{"compound": "RbLuMnTe3", "space_group": "Cmcm", "method": "r2SCAN+rVV10", "field gradient Vzz (Rb) [×10²¹ V/m²]": 0.82, "field gradient's asymmetry (Rb)": 0.51, "quadrupole coupling size (Rb) [MHz]": 2.64, "highest NQR line (Rb) [MHz]": 1.37, "field gradient Vzz (Lu) [×10²¹ V/m²]": 7.33, "field gradient's asymmetry (Lu)": 0.06}
{"compound": "NbFe₂Pd₆", "space_group": "C2/m, No. 12", "method": "r2SCAN", "electrons per atom (filled shells, Nb 4d)": 4.1, "band centre from the Fermi level (filled shells, Nb 4d) [eV]": -2.94, "electrons per atom (filled shells, Fe 3d)": 6.4, "band centre from the Fermi level (filled shells, Fe 3d) [eV]": -3.46, "electrons per atom (filled shells, Pd 4d)": 9.3, "band centre from the Fermi level (filled shells, Pd 4d) [eV]": -3.26}
{"compound": "Zr3Ti", "space_group": "Imm2", "method": "r2SCAN", "mean Bader charge (Zr) [e]": -0.03, "mean Bader charge (Ti) [e]": 0.10}
{"compound": "Ca₃Pm₂UAs₆", "space_group": "C2/m, No. 12", "method": "r2SCAN+rVV10", "distance to the next valence band [eV]": 0.19}